crystal, space group, system, method, V/N [Å3/atom]
Cr3Pd4, "I4/mmm, no. 139", -, PET-OMat-S (machine-learned potential), 13.8
Pd2CuGe, "Fm-3m, no. 225", -, DFT-r2SCAN, 13.9
TiSe3, Cmcm, -, vdW-DF3-opt1, 21.1
MgLi2GeS4, "I-42m, no. 121", -, DFT-PBEsol, 20.3
Mg3InN3, "P63/mmc, no. 194", -, PET-OMat-S (machine-learned potential), 15.0
Li2ZnTi3O8, "P213, no. 198", ε_biax = +0.8% in the (001) plane, DFT-r2SCAN, 10.5
Hg3TeSe2, "Cmc21, no. 36", "ε_[001] = -3%, uniaxial", GAM, 34.5
Hf5Cd4Al, "P4/mmm, no. 123", ε_biax = +0.5% in the (001) plane, PET-MAD-S 1.6 (machine-learned potential), 20.2